Calculated properties

* Li2CrCl4 (C2/c), neutral O interstitial, 28-atom cell, from the pure elements: PBEsol (remark: not the ground state) formation energy -1.16 eV
* In2Ga2PAs3 (Pm), neutral In vacancy (site 3 of 4), 32-atom cell, from the pure elements: LDA (remark: doubtful: it includes the strain energy of another functional's geometry) formation energy 3.40 eV
* ordered In0.4Ga0.6As0.2Sb0.8 (Imm2, orthorhombic), neutral In on the Sb site (site 3 of 4), vs. pure elements, 30 atoms/cell: SCAN+rVV10 (remark: doubtful: it includes the strain energy of another functional's geometry) formation energy 1.19 eV
* ordered Sn0.5Ge0.5S0.125Se0.875 (Pm, monoclinic), neutral Ge vacancy (site 3 of 3), vs. pure elements, 32 atoms/cell: r2SCAN+rVV10 formation energy 1.30 eV